DFT results

At the PBEsol level, Au₂CuSn₃ (P3̄m1, #164) (+1.5% uniaxial strain along [0001], other dimensions held) shows a mean nearest-neighbour (NN) spacing of 2.723 Å, a shortest Au–neighbor distance in the first coordination shell of 2.627 Å and a maximum distance from Au to its first-shell neighbors of 2.873 Å.

At the PBEsol level, CoNiSi₄ (R3̄m, #166) (+2% biaxial strain in the (10-10) plane, other dimensions held) shows a mean nearest-neighbour (NN) spacing of 2.306 Å, a shortest Co–neighbor distance in the first coordination shell of 2.281 Å and a maximum distance from Co to its first-shell neighbors of 2.355 Å.